First-principles data

Measurements on CdSe (F-43m) find a density of 5.67 g/cm³ (zincblende). According to r2SCAN+D4, sphalerite-type cadmium selenide has a density of 5.57 g/cm³ and an energy above competing phases of -395 meV/atom. According to r2SCAN meta-GGA, SrSiH (Cmcm) has a density of 3.22 g/cm³, an energy above competing phases of 64 meV/atom and a states at Fermi level of 0.23 per eV per atom. At the DFT (PBE) level, Ag2YBiS4 (P3m1) shows a density of 5.48 g/cm³, an energy above competing phases of 1 meV/atom and a cohesive energy of 3.81 eV/atom. At the r2SCAN meta-GGA level, LuPd₂CdSb₂ (P4̄m2) shows a density of 9.17 g/cm³, an energy above competing phases of 32 meV/atom, a cohesive energy of 3.86 eV/atom and a states at Fermi level of 0.32 per eV per atom. At the r2SCAN+rVV10 level, PbSn₄SiO₄(PO₄)₂ (Cc) shows a density of 4.98 g/cm³ and a cohesive energy of 5.22 eV/atom. According to r2SCAN+rVV10, InThTe (P4/nmm) has a density of 8.94 g/cm³, an energy above competing phases of 27 meV/atom, a cohesive energy of 4.80 eV/atom and a states at Fermi level of 0.49 per eV per atom. In the lab, PbLuCuS3 (phase not stated) shows a density of 7.124 g/cm³ (orthorhombic, calculated from X-ray cell). At the r2SCAN+rVV10 level, PbLuCuS₃ (Cmcm) shows a density of 7.28 g/cm³, an energy above competing phases of -20 meV/atom and a cohesive energy of 4.80 eV/atom. According to r2SCAN+U, cobalt pyrovanadate (Co₂V₂O₇) (P2₁/c) has a density of 4.28 g/cm³ and an energy above competing phases of -8 meV/atom. Experiment gives Fe2N (phase not stated) a density of 7.08 g/cm³ (X-ray density). At the r2SCAN meta-GGA level, Fe2N (P-1) shows a density of 6.81 g/cm³, an energy above competing phases of 82 meV/atom, a cohesive energy of 4.73 eV/atom and a states at Fermi level of 0.47 per eV per atom. At the r2SCAN+rVV10 level, MgSn₂Br₄Cl₂ (C2/m) shows a density of 3.97 g/cm³, an energy above competing phases of 87 meV/atom and a cohesive energy of 3.13 eV/atom. At the r2SCAN+rVV10 level, Ge₂TeI₂ (P3̄m1) shows a density of 5.50 g/cm³ and a cohesive energy of 2.88 eV/atom. At the r2SCAN meta-GGA level, KTa₂Nb₂O₆ (P4/mmm) shows a density of 8.07 g/cm³, an energy above competing phases of 9 meV/atom, a cohesive energy of 6.77 eV/atom and a states at Fermi level of 0.20 per eV per atom.